| formula | case | theory | remark | CQ(⁷⁵As) [MHz] |
|---|---|---|---|---|
| zinc blende GaAs | Vac_Ga center, charge -2, spin 1/2, about C3v symmetry, nucleus: As with 3 Ga at 2.45 to 2.46 Å, with the most spin | DD-PBE0 on HSE06 geometries | sensitive to the k-mesh; rough, as it's sensitive to the k-mesh | 63.6 |